Simulation summary

formula, symmetry, method, remark, result
Ta2NbMo2, C2/m, r2SCAN meta-GGA, -, interband contribution to ε2 at 0.5 eV 88; interband contribution to ε2 at 0.75 eV 59; interband contribution to ε2 at 1 eV 49; interband contribution to ε2 at 1.25 eV 39; interband contribution to ε2 at 1.5 eV 27; interband contribution to ε2 at 2 eV 22
CuPd6V2, No. 69, r2SCAN meta-GGA, -, mean V Bader volume 9.8 Å3; mean Pd Bader volume 16.2 Å3; mean Cu Bader volume 11.3 Å3
Ga2Mg2Ca, No. 139, r2SCAN meta-GGA, elastically unstable, C11 48.8 GPa; C12 53.6 GPa; C13 34.5 GPa; C33 90.9 GPa; C44 35.8 GPa; C66 35.4 GPa
LiPaAsN, P4/nmm, r2SCAN meta-GGA, -, principal component of the electric field gradient at the lithium site -0.058 ×10²¹ V/m²; asymmetry parameter of the electric field gradient at Li 0.00; Li NQCC (absolute value) 0.057 MHz; frequency of the uppermost Li NQR line 0.028 MHz; principal component of the electric field gradient at the arsenic site 0.23 ×10²¹ V/m²; asymmetry parameter of the electric field gradient at As 0.00
GaNi7, No. 225, r2SCAN meta-GGA, -, R at λ = 450 nm 63 %; R at λ = 550 nm 61 %; R at λ = 633 nm 65 %; R at λ = 650 nm 66 %
Zn3Cu2Hf, No. 194, r2SCAN meta-GGA, -, volume 14.4 A^3/atom
PtRhMnTa, No. 47, r2SCAN meta-GGA, -, C44 128 GPa; C55 119 GPa; C66 130 GPa
TiAuZn, P-6m2, r2SCAN meta-GGA, -, Ti 3d projected DOS at the Fermi level (states/eV per Ti atom) 1.17; Au 5d projected DOS at the Fermi level (states/eV per Au atom) 0.10; Zn 3d projected DOS at the Fermi level (states/eV per Zn atom) 0.011
ordered Cd0.25Zn0.75O, No. 31, r2SCAN meta-GGA, -, effective hole mass parallel to a 1.6 mₑ; hole mass along the b-axis 1.6 mₑ; effective mass of holes in the c direction 2.6 mₑ
Sc2Mo4Si5, Ibam, r2SCAN meta-GGA, -, volume 15.2 A^3/atom
ZrHfC, No. 12, r2SCAN meta-GGA, -, real part ε1 of the complex permittivity for 633 nm light 2.8; ε2 at 633 nm 13
Ba8AuSb5, I-4, r2SCAN+rVV10, -, C16 0.1 GPa